Simulation summary

| Crystal | Space group | Case | Method | Remark | Result |
|---|---|---|---|---|---|
| Hf2CO | #141 | - | r2SCAN | - | ρ_ph(300 K) in the ab plane 17.90 μΩ-cm; phonon-limited resistivity along the c axis at room temperature 41.87 μΩ-cm; λ_ep 0.832; mean free path of electrons at room temperature 5.311 nm |
| RhPt2Zn | #119 | - | r2SCAN | - | ρ_ph(300 K) in the ab plane 54.88 μΩ-cm; phonon-limited resistivity along the c axis at room temperature 89.94 μΩ-cm; λ_ep 1.153; mean free path of electrons at room temperature 2.176 nm |
| BaLu2As2 | #139 | - | r2SCAN | - | ρ_ph(300 K) in the ab plane 82.66 μΩ-cm; phonon-limited resistivity along the c axis at room temperature 115.6 μΩ-cm; λ_ep 0.611; mean free path of electrons at room temperature 2.369 nm |
| ZnCu5 | #123 | - | r2SCAN | - | ρ_ph(300 K) in the ab plane 2.680 μΩ-cm; phonon-limited resistivity along the c axis at room temperature 2.704 μΩ-cm; λ_ep 0.166; mean free path of electrons at room temperature 29.85 nm |
| Ti2VMo2 | R-3m | - | r2SCAN | - | ρ_ph(300 K) in the ab plane 57.79 μΩ-cm; phonon-limited resistivity along the c axis at room temperature 52.72 μΩ-cm; λ_ep 1.034; mean free path of electrons at room temperature 1.653 nm |
| ReB3 (rhenium triboride) | #166 | - | PBEsol | - | ρ_ph(300 K) in the ab plane 60.84 μΩ-cm; phonon-limited resistivity along the c axis at room temperature 33.61 μΩ-cm; λ_ep 0.988; mean free path of electrons at room temperature 2.749 nm |
| Ca2PtAuN | #123 | in the unit cell of Ca2NiAuN | PBEsol | - | ρ_ph(300 K) in the ab plane 16.39 μΩ-cm; phonon-limited resistivity along the c axis at room temperature 5.107 μΩ-cm; λ_ep 0.256; mean free path of electrons at room temperature 14.54 nm |
| Sc3NiAl3Si2 | #189 | - | r2SCAN | - | ρ_ph(300 K) in the ab plane 24.92 μΩ-cm; phonon-limited resistivity along the c axis at room temperature 45.72 μΩ-cm; λ_ep 0.309; mean free path of electrons at room temperature 7.738 nm |
| CaCdYZn | #99 | - | r2SCAN | - | ρ_ph(300 K) in the ab plane 24.09 μΩ-cm; phonon-limited resistivity along the c axis at room temperature 42.19 μΩ-cm; λ_ep 0.424; mean free path of electrons at room temperature 5.374 nm |
| Y3PdAl3Ge2 | #189 | - | r2SCAN | - | ρ_ph(300 K) in the ab plane 50.20 μΩ-cm; phonon-limited resistivity along the c axis at room temperature 68.04 μΩ-cm; λ_ep 0.474; mean free path of electrons at room temperature 5.479 nm |
| IrRu | #141 | - | PBEsol | - | ρ_ph(300 K) in the ab plane 6.223 μΩ-cm; phonon-limited resistivity along the c axis at room temperature 6.843 μΩ-cm; λ_ep 0.501; mean free path of electrons at room temperature 6.844 nm |
| Rh3Al | P4/mbm | - | r2SCAN | - | ρ_ph(300 K) in the ab plane 19.57 μΩ-cm; phonon-limited resistivity along the c axis at room temperature 14.66 μΩ-cm; λ_ep 0.336; mean free path of electrons at room temperature 5.976 nm |
| Ti3Sn | I4/mmm | - | r2SCAN | - | ρ_ph(300 K) in the ab plane 52.23 μΩ-cm; phonon-limited resistivity along the c axis at room temperature 69.92 μΩ-cm; λ_ep 0.540; mean free path of electrons at room temperature 2.599 nm |
| ZrIr2In | P4/mmm | - | r2SCAN | - | ρ_ph(300 K) in the ab plane 23.64 μΩ-cm; phonon-limited resistivity along the c axis at room temperature 4.279 μΩ-cm; λ_ep 0.159; mean free path of electrons at room temperature 18.93 nm |
| Nb4GaC2P | P-6m2 | - | r2SCAN | - | ρ_ph(300 K) in the ab plane 19.09 μΩ-cm; phonon-limited resistivity along the c axis at room temperature 65.48 μΩ-cm; λ_ep 0.434; mean free path of electrons at room temperature 6.256 nm |
| Ti3Si2 | #127 | - | r2SCAN | - | ρ_ph(300 K) in the ab plane 41.01 μΩ-cm; phonon-limited resistivity along the c axis at room temperature 21.69 μΩ-cm; λ_ep 0.322; mean free path of electrons at room temperature 4.407 nm |
| Ge2W | #139 | - | PBEsol | - | ρ_ph(300 K) in the ab plane 43.58 μΩ-cm; phonon-limited resistivity along the c axis at room temperature 23.36 μΩ-cm; λ_ep 0.438; mean free path of electrons at room temperature 8.049 nm |
| Sc2TiN3 | #164 | in the unit cell of Sc2HfN3 | r2SCAN | - | ρ_ph(300 K) in the ab plane 37.30 μΩ-cm; phonon-limited resistivity along the c axis at room temperature 81.36 μΩ-cm; λ_ep 0.557; mean free path of electrons at room temperature 3.787 nm |
| PdNiGe | P4/nmm | -1% uniaxial strain along [001] | r2SCAN | - | ρ_ph(300 K) in the ab plane 10.91 μΩ-cm; phonon-limited resistivity along the c axis at room temperature 11.94 μΩ-cm; λ_ep 0.119; mean free path of electrons at room temperature 25.14 nm |
| TiMoCN | #174 | in the unit cell of ZrMoCN | PBEsol | - | ρ_ph(300 K) in the ab plane 97.45 μΩ-cm; phonon-limited resistivity along the c axis at room temperature 110.3 μΩ-cm; λ_ep 0.856; mean free path of electrons at room temperature 1.915 nm |
| HfNbN2 | P-3m1 | 2 + 2 superlattice | r2SCAN | - | ρ_ph(300 K) in the ab plane 67.82 μΩ-cm; phonon-limited resistivity along the c axis at room temperature 63.46 μΩ-cm; λ_ep 0.368; mean free path of electrons at room temperature 5.009 nm |
| NbTiZnIn | P4mm | on the lattice of HfTiZnIn | r2SCAN | - | ρ_ph(300 K) in the ab plane 21.42 μΩ-cm; phonon-limited resistivity along the c axis at room temperature 109.0 μΩ-cm; λ_ep 0.294; mean free path of electrons at room temperature 6.420 nm |
| Sc2PdCu | #123 | in the unit cell of Sc2PdAg | PBEsol | doubtful | ρ_ph(300 K) in the ab plane 24.36 μΩ-cm; λ_ep 0.621 |
| Pd3In2S2 | #166 | - | r2SCAN | - | ρ_ph(300 K) in the ab plane 53.41 μΩ-cm; phonon-limited resistivity along the c axis at room temperature 90.62 μΩ-cm; λ_ep 0.660; mean free path of electrons at room temperature 7.394 nm |
| Zr3RhCu2Al3 | P-62m | - | r2SCAN | - | ρ_ph(300 K) in the ab plane 76.74 μΩ-cm; phonon-limited resistivity along the c axis at room temperature 38.44 μΩ-cm; λ_ep 0.453; mean free path of electrons at room temperature 3.408 nm |
| YZr3 | #187 | - | r2SCAN | - | ρ_ph(300 K) in the ab plane 77.47 μΩ-cm; phonon-limited resistivity along the c axis at room temperature 171.7 μΩ-cm; λ_ep 0.552; mean free path of electrons at room temperature 2.615 nm |
| ZrZn2Sb | #119 | - | r2SCAN | - | ρ_ph(300 K) in the ab plane 23.73 μΩ-cm; phonon-limited resistivity along the c axis at room temperature 39.98 μΩ-cm; λ_ep 0.389; mean free path of electrons at room temperature 6.862 nm |
| LaNiSn2Ge | I4mm | - | r2SCAN | - | ρ_ph(300 K) in the ab plane 15.38 μΩ-cm; phonon-limited resistivity along the c axis at room temperature 57.24 μΩ-cm; λ_ep 0.270; mean free path of electrons at room temperature 11.95 nm |
| Sc4AuAg3 | P4/mmm | - | r2SCAN | doubtful | ρ_ph(300 K) in the ab plane 25.90 μΩ-cm; phonon-limited resistivity along the c axis at room temperature 30.61 μΩ-cm; λ_ep 0.512; mean free path of electrons at room temperature 4.002 nm |
| NbV2C2 | #166 | - | r2SCAN | - | ρ_ph(300 K) in the ab plane 17.64 μΩ-cm; phonon-limited resistivity along the c axis at room temperature 16.07 μΩ-cm; λ_ep 0.390; mean free path of electrons at room temperature 6.624 nm |
| Sr5Mg | #189 | in the unit cell of Ca5Mg | PBEsol | doubtful | ρ_ph(300 K) in the ab plane 70.41 μΩ-cm; phonon-limited resistivity along the c axis at room temperature 173.6 μΩ-cm; λ_ep 0.285; mean free path of electrons at room temperature 9.347 nm |
| BaY | #164 | - | r2SCAN | doubtful | ρ_ph(300 K) in the ab plane 114.2 μΩ-cm; phonon-limited resistivity along the c axis at room temperature 169.6 μΩ-cm; λ_ep 0.473; mean free path of electrons at room temperature 2.465 nm |